Simulation summary

PET-MAD-S 1.6 (machine-learned potential) predicts that tetragonal CuPN₂ (I4̄2d, No. 122) (under biaxial strain of +2.4% in the (001) plane) has an energy relative to the unstrained cell of 7.345 meV/atom and a mean in-plane stress, positive in tension of 4.898 GPa.
BEEF-vdW gives trigonal Ti₃STe₅ (P3m1, No. 156) (under biaxial strain of +2% in the (0001) plane) a density of states within about 0.2 eV of the Fermi level of 0.536 states/eV per atom.
PBEsol gives GdCoGe3 (I4mm) a formation energy of -0.63 eV per atom.
HSE06 gives BAl2N2As (P3m1) (remark: doubtful: it includes the strain energy of another functional's geometry) a formation energy of -0.95 eV per atom.
TASK gives orthorhombic Zn₃PbSe₂Te₂ (Pmm2, No. 25) (constrained to the CdZn₃Se₂Te₂ lattice) (remark: doubtful) a hole mass (harmonic mean over directions) of 0.458 m_e.
PBEsol+DMFT predicts that orthorhombic Ga₅Ru₂Sr (Immm, No. 71) (sheared by +4.5% between the [010] and [100] axes) has a theoretical band gap of 0.00 eV.
HSE06 predicts that rhombohedral CrTeBr (R3m, No. 160) has a hole mass (harmonic mean over directions) of 0.539 m_e and a largest spin moment on one atom of 3.443 μB.
PBEsol gives cubic UCs₂I₆ (Fm3̄m, No. 225) a magnetic moment of 0.22 μB per atom.
HSE06 gives rhombohedral AlB₆Sb₇ (R3, No. 146) a theoretical smallest direct gap of 2.317 eV.
SevenNet-0 (machine-learned potential) predicts that TiO₂(B) (C2/m, No. 12) (sheared by +4.5% between the [001] and [010] axes) has an energy relative to the unstrained cell of 3.860 meV/atom and a shear stress of 2.266 GPa.
HSE06 predicts that Ni7Co (R-3m) (on the lattice of Fe7Co) has a theoretical band gap of 0.00 eV.
HSE06 predicts that monoclinic VNbCaO₆ (Cm, No. 8) (sheared by +3% between the [010] and [100] axes) has a theoretical band gap of 4.04 eV.
LDA predicts that UHg2 (P6/mmm) (+1.2% biaxial strain in the (0001) plane) has a magnetic moment of 1.01 μB per atom.
MACE-MPA-0 (machine-learned potential) gives cubic Bi₂SnZn (Fm3̄m, No. 225) a volume of 27.2 Å³ per atom.
LDA gives cubic ordered Hf₀.₅Ti₀.₅F₃ (Fm3̄m, No. 225) a magnetic moment of 0.25 μB per atom.
PET-MAD-S 1.6 (machine-learned potential) gives tetragonal CuPt₅P (P4/mmm, No. 123) (uniaxially strained by +1.2% along [100]) an energy relative to the unstrained cell of 1.098 meV/atom and a uniaxial stress, positive in tension of 1.956 GPa.